r²SCAN+rVV10 predicts that Au4BaSb4 (#86) has a Ba 5p orbital occupancy per atom of 6.0, a Ba 5p-band center vs. E_F (occupied states) of -14.10 eV, an Au 5d orbital occupancy per atom of 9.7, an Au 5d-band center vs. E_F (occupied states) of -4.76 eV, a Sb 5s orbital occupancy per atom of 1.8 and a Sb 5s-band center vs. E_F (occupied states) of -9.30 eV.

r²SCAN+rVV10 predicts that C7H13Br3OTe (#2) has a Te 5s orbital occupancy per atom of 1.8, a band center ε_5s − E_VBM of occupied Te states of -10.49 eV, a Te 5p orbital occupancy per atom of 2.8, a band center ε_5p − E_VBM of occupied Te states of -3.25 eV, a Br 4p orbital occupancy per atom of 5.3 and a band center ε_4p − E_VBM of occupied Br states of -1.39 eV.

r²SCAN gives AcSr2NaO4 (#10) an Ac 6d orbital occupancy per atom of 1.2, a band center ε_6d − E_VBM of occupied Ac states of -1.86 eV, an Ac 5f orbital occupancy per atom of 0.5, a band center ε_5f − E_VBM of occupied Ac states of -1.31 eV, an O 2p orbital occupancy per atom of 5.1 and a band center ε_2p − E_VBM of occupied O states of -1.29 eV.

r²SCAN predicts that Sc2Ni12As7 (P-6) has a Sc 3d orbital occupancy per atom of 2.0, a Sc 3d-band center vs. E_F (occupied states) of -2.54 eV, a Ni 3d orbital occupancy per atom of 8.9, a Ni 3d-band center vs. E_F (occupied states) of -2.22 eV, an As 4s orbital occupancy per atom of 1.6 and an As 4s-band center vs. E_F (occupied states) of -12.77 eV.